Calculated properties

crystal & space group & system & method & remark & result & lab value \\
\hline
SrRhGa & P4/nmm, #129 & +1.5% biaxial strain parallel to (001) & OFR2 & - & volume 23.5 Å3/atom & - \\
V2MoAl & P42/mmc, #131 & - & r²SCAN & - & electronic density of states near the Fermi level (within about 0.2 eV) 1.257 states/eV per atom & - \\
SiGe & P-6m2, #187 & - & WC & - & ΔE relative to the ZB phase 7.78 meV/atom & - \\
Hf2SiN & Immm, #71 & - & MN15-L & - & computed band gap 0.00 eV & - \\
MgHg2Te3 & I-4m2 & - & r2SCAN+D3(BJ) & - & computed Eg^dir 0.542 eV & - \\
In3GaTe10 & Cm, #8 & - & SCAN & doubtful: it includes the strain energy of another functional's geometry & excess enthalpy over a mechanical mixture of Cc In2Te5 and Cc Ga2Te5 1.938 meV/atom & - \\
thallium(I) hexafluoroantimonate (TlSbF6) & C2/m, #12 & +1% biaxial strain in (001), no Poisson relaxation & sX-LDA & - & computed Eg^dir 5.065 eV & - \\
In2Al5As4Bi3 & R3m, #160 & -0.8% strain applied along the [1-100] axis & GGA-PBEsol & without LO-TO splitting & highest optical phonon frequency at Γ 350 1/cm & - \\
NiAuIn & Imma & +3% uniaxial strain along [010], other dimensions held & MACE-MPA-0 (machine-learned potential) & without LO-TO splitting & highest optical phonon frequency at Γ 197 1/cm & - \\
InBNP & P3m1, #156 & - & GGA-PBEsol & - & volume 13.7 Å3/atom & - \\
rock-salt SrO & Fm-3m & - & r2SCAN+rVV10 & - & mass per unit volume 5.066 g/cm^3; average nearest-neighbor distance 2.570 angstrom; lattice parameter along the a axis 5.141 angstrom; average distance from Sr to its 4 nearest neighbors 2.570 angstrom & density 5.04 g/cm³, a = 5.14 Å (rock salt, 298 K) \\
Sc2InGaN4 & P2/m & - & DD-r2SCANH & - & computed band gap 2.79 eV & - \\